When a stack of MoS2, MoS2 and WS2 (bottom to top) in AbA BcB CbC stacking (sites lettered from the bottom, anions in capitals, strained to a common lattice) is calculated with rev-vdW-DF2 (remark: not checked against measurements), the vacuum-aligned VBM (upper-side vacuum) is -5.547 eV and the conduction-band minimum (CBM) measured from the upper-surface vacuum level is -4.471 eV.

When a T-phase PtSe₂ homobilayer with parallel AA stacking (atomic planes listed from the bottom, A/B/C for anions and a/b/c for cations) is calculated with optB86b-vdW (remark: not checked against measurements), the vacuum-aligned VBM (upper-side vacuum) is -5.077 eV and the conduction-band minimum (CBM) measured from the upper-surface vacuum level is -4.767 eV.